[DFT (r2SCAN)] Cu in place of Co at the CoSi(001) (B20)/TaN(0001) (WC-type, Ta-terminated) coincidence interface, Γ = 1/1.54 atoms/nm², 8:21 interface supercell, twisted by 0°, TaN lattice strained -0.5% and -1.5% (remark: not checked against measurements; an idealized interface, with no sites tried inside the TaN; r2SCAN probably overstates its magnetism; the host has moments that may be an artifact; the interface was relaxed in a higher electronic state; the conductor would break within itself first): E_seg,FS (substitutional site in bulk CoSi, solute on the CoSi fracture surface, negative if favourable) = -0.93 eV